Computed values

HgCd3Te4 (I-42m) was studied in r2SCAN with spin–orbit coupling (remark: The undoped crystal's own electrons and holes change the coefficient by 10 μV/K or more up to 10¹⁸ per cm³ at 600 K and up to 10¹⁹ at 900 K, and the second set's often at heavier doping and lower temperature too. Those values hang on the gap, and on giving electrons and holes the same relaxation time. r2SCAN usually makes a gap too narrow. HSE06 gives these bands a gap of 0.87 eV), where its intrinsic a-axis thermopower at 300 K equals -680 uV/K, its intrinsic a-axis thermopower at 600 K equals -325 uV/K, its intrinsic a-axis thermopower at 900 K equals -212 uV/K, its intrinsic c-axis thermopower at 300 K equals -677 uV/K, its intrinsic c-axis thermopower at 600 K equals -323 uV/K and its intrinsic c-axis thermopower at 900 K equals -210 uV/K.